TiCl$_4$ adsorbed on GaAs(110) with one OH on each top Ga and one H on each top As (coverage 0.74 per nm², reacted: split into TiOCl3 (with O from the surface, unbound) and Cl (on Ga), 1 Ti-Cl bond opened) was studied in r2SCAN+rVV10 (remark: not checked against measurements; the surface is metastable, as it has a lower form; other products may be lower), where its reactive adsorption energy from the gas (negative if exothermic) equals -1.81 eV.
the gas-phase reaction SiH2I2 + HF → SiHFI2 + H2 was studied in ωB97M-V//PBE0-D3(BJ), where its ΔrH(298 K) equals -118.6 kJ/mol, its ΔG$_r$ at 298 K and 1 bar equals -113 kJ/mol, its ΔG$_r$ at 500 K and 1 bar equals -110 kJ/mol and its ΔG$_r$ at 700 K and 1 bar equals -107 kJ/mol.
a free-standing (0001) film of 5 cation layers cut from layered hexagonal (P63/mmc) AlN (hkl relative to a 3.3 Å × 3.3 Å × 4.1 Å cell, unpassivated) was studied in LDA on r2SCAN+rVV10 geometries (remark: not checked against measurements), where its surface energy σ (mean of both faces) equals 1.11 J/m2, its energy referenced to the bulk hexagonal wurtzite (P63mc) crystal equals 438.3 meV per cation, its energy of the crystal that it was cut from relative to the bulk wurtzite (P63mc) phase equals 177.8 meV per cation and its absolute value of the vacuum-level discontinuity across the film equals 0.00 eV.
Within r2SCAN+rVV10, the etch step (*Si)3SiF + FNO(g) → (*Si)2SiF2 + *Si(NO) (FNO breaking the Si-Si back bond) on Si(111), with one F on each top Si atom (1.15 nm² cell) (remark: a structure isn't fully relaxed; its electronic state is in doubt; the path was followed in a higher electronic state) is found to have a zero-point correction to the activation barrier (from an intermediate) of 0.03 eV.